CN2OTe2 (space group P212121) | N12-SX | strong-absorption edge at α = 10 × 10⁴ cm⁻¹: 1.236 eV | power reflection coefficient at 589 nm: 37.57 % | 589 nm refractive index: 3.016 | optical extinction coefficient at a wavelength of 589 nm: 1.788 | 193 nm refractive index: 2.095 | optical extinction coefficient at a wavelength of 193 nm: 1.045
CoPd (space group Pmma), +3% biaxial strain in the (001) plane, other dimensions held | MS2 | magnetic moment per atom: 1.15 μ_B/atom; vs measured: unstrained CoPd (phase not stated): saturation moment per atom = 1.16 μB
ordered MgAs0.5P3.5 (space group P1), -3% uniaxial strain along [001] | PET-OMAD-S (machine-learned potential) | E(ε) − E(0): 5.871 meV atom⁻¹ | σ (uniaxial, tension positive): -3.117 GPa
CdNi2Al (space group P4/mmm) | r2SCAN | electronic DOS in a window of about ±0.2 eV centered on the Fermi energy: 0.531 states/eV per atom | mean Fermi speed: 5.245 10⁵ m/s